DFT results

amorphous InGaZnO4 quenched at 3 K/ps, O atom (bonded to 1 In, 1 Ga and 1 Zn; 3.00 Å from the defect) at an O vacancy holding one H (charge -1; as H on metal; the missing O was bonded to 1 In, 1 Ga and 2 Zn; nearest metals Zn at 1.3 Å, Ga at 1.9 Å, Zn at 1.9 Å, In at 2.6 Å and Ga at 3.2 Å); r2SCAN (remark: such values missed their lab check; a learned potential made the glass; it may ionize in a larger cell; metals trap two of the electrons, and in HSE06 such forms are almost never as stable as charge +1); ¹⁷O quadrupole coupling C_Q (eQV_zz/h) 3.74 MHz; EFG asymmetry parameter η 0.30
amorphous Ga-Zn oxide (Ga:Zn = 5:1), O atom (bonded to 3 Ga; 2.41 Å from the defect) at an O vacancy holding one H (charge -1; as H on metal; the missing O was bonded to 3 Ga; nearest metals Ga at 1.5 Å, Ga at 1.5 Å, Ga at 1.8 Å, Ga at 3.3 Å and Ga at 3.5 Å); r2SCAN (remark: such values missed their lab check; a learned potential made the glass; metals trap two of the electrons); ¹⁷O quadrupole coupling C_Q (eQV_zz/h) 6.23 MHz; EFG asymmetry parameter η 0.15
amorphous In-Ga-O with In:Ga = 2:1, O atom (bonded to 2 In and 1 Ga at 1.76 to 2.16 Å), quenched sample no. 7, free of defects; LAK on r²SCAN geometries (remark: such values missed their lab check; a learned potential made the glass; the sign means little, as η is near 1); ¹⁷O quadrupole coupling C_Q (eQV_zz/h) 5.24 MHz
amorphous In-Ga-O with In:Ga = 1:2, O atom (bonded to 2 In and 2 Ga at 1.83 to 2.33 Å), quenched sample no. 3, free of defects; r²SCAN with semicore states (remark: such values missed their lab check; a learned potential made the glass); ¹⁷O quadrupole coupling C_Q (eQV_zz/h) -2.31 MHz